Calculated properties

compound & symmetry & system & functional & remark & result \\
\hline
CoCu$_5$ & P2/m & - & r2SCAN meta-GGA & - & density of states within about 0.2 eV of the Fermi energy 0.469 states/eV per atom; degree of spin polarisation around E$_F$ -39.34 %; maximum local spin moment 1.844 μ_B \\
CaMnFeP$_2$ & I-4m2 & - & DFT (PBEsol) & - & density of states within about 0.2 eV of the Fermi energy 0.875 states/eV per atom \\
tetragonal iron telluride & - & atomically thin sheet, 3 ML & DFT-LDA & - & density of states within about 0.2 eV of the Fermi energy 0.838 states/eV per atom; degree of spin polarisation around E$_F$ -5.61 %; maximum local spin moment 1.920 μ_B \\
(111) YSn$_3$ surface & Pm-3m & 8.0 Å slab & r2SCAN meta-GGA & doubtful & density of states within about 0.2 eV of the Fermi energy 0.315 states/eV per atom \\
1T-cobalt ditelluride & - & - & LDA (VWN) & - & density of states within about 0.2 eV of the Fermi energy 0.524 states/eV per atom; mean carrier speed at the Fermi energy 5.504 10⁵ m/s \\
AlB2P2As & P3m1 & - & DFT (PBEsol) & - & density of states within about 0.2 eV of the Fermi energy 0.226 states/eV per atom; modulus of rigidity (Hill average) 51.19 GPa; E$_{VRH}$ 132.7 GPa; single-crystal elastic constant C11 177.3 GPa; single-crystal elastic constant C12 21.06 GPa; single-crystal elastic constant C13 95.59 GPa \\
(010) NiCuAl surface & Imm2 & 9.8 Å slab & DFT (PBE) & - & density of states within about 0.2 eV of the Fermi energy 0.520 states/eV per atom \\
(10-10) ScAgGe surface & P-62m & 15.7 Å slab & DFT (PBEsol) & - & density of states within about 0.2 eV of the Fermi energy 0.418 states/eV per atom \\
(10-10) Ta$_2$NbC$_3$ surface & P-3m1 & 10.9 Å slab & revPBE & - & density of states within about 0.2 eV of the Fermi energy 0.385 states/eV per atom \\
WMoN2 & Imm2 & (100) surface, 8.6 Å film & DFT-LDA & - & density of states within about 0.2 eV of the Fermi energy 0.599 states/eV per atom \\
delta-titanium hydride & Fm-3m & - & optB88-vdW & - & density of states within about 0.2 eV of the Fermi energy 0.594 states/eV per atom; mean carrier speed at the Fermi energy 1.881 10⁵ m/s \\
NbCrN & P4/nmm & (100) surface, 6.0 Å film & DFT (PBE) & doubtful & density of states within about 0.2 eV of the Fermi energy 0.818 states/eV per atom \\
(11-20) TiNbAlC surface & P-6m2 & 4.6 Å slab & r2SCAN meta-GGA & - & density of states within about 0.2 eV of the Fermi energy 0.677 states/eV per atom \\
NbSSe & P6$_3$mc & atomically thin sheet, 1L nanosheet & MS2 & - & density of states within about 0.2 eV of the Fermi energy 0.882 states/eV per atom \\
SnSiTe & P4/nmm & - & r²SCAN+rVV10 & - & density of states within about 0.2 eV of the Fermi energy 0.423 states/eV per atom \\
In2NAs & R3m & - & DFT (PBEsol) & - & density of states within about 0.2 eV of the Fermi energy 0.186 states/eV per atom; mean carrier speed at the Fermi energy 3.812 10⁵ m/s \\
In2Al5 & C2/m & (100) surface, 13.4 Å film & DFT (PBE) & doubtful & density of states within about 0.2 eV of the Fermi energy 0.422 states/eV per atom \\
(110) VFe surface & Pm-3m & 12.0 Å slab & r²SCAN+rVV10 & doubtful & density of states within about 0.2 eV of the Fermi energy 0.892 states/eV per atom; degree of spin polarisation around E$_F$ 15.17 %; maximum local spin moment 2.001 μ_B \\
(111) L12 Fe$_3$Pt surface & - & 6.4 Å slab & DFT (PBEsol) & - & density of states within about 0.2 eV of the Fermi energy 1.330 states/eV per atom; degree of spin polarisation around E$_F$ -60.32 %; maximum local spin moment 2.767 μ_B \\
(110) CoNi$_2$Cu$_2$ surface & I4/mmm & 3.5 Å slab & DFT (PBEsol) & - & density of states within about 0.2 eV of the Fermi energy 1.312 states/eV per atom; degree of spin polarisation around E$_F$ -70.71 %; maximum local spin moment 1.811 μ_B \\
(10-10) TiPdGe surface & P-62m & 3.8 Å slab & vdW-DF-cx & - & density of states within about 0.2 eV of the Fermi energy 1.267 states/eV per atom \\
Nb & - & (110) film, about 12 Å thick & r2SCAN meta-GGA & - & density of states within about 0.2 eV of the Fermi energy 1.357 states/eV per atom \\
AuSn & - & slab cut parallel to the (10-10) plane, thickness of about 8 Å, with substitution of the outermost Sn by Ag & DFT (PBE) & - & density of states within about 0.2 eV of the Fermi energy 0.411 states/eV per atom \\
(110) CdCu$_2$ surface & I4/mmm & 6.5 Å slab & DFT (PBE) & - & density of states within about 0.2 eV of the Fermi energy 0.419 states/eV per atom \\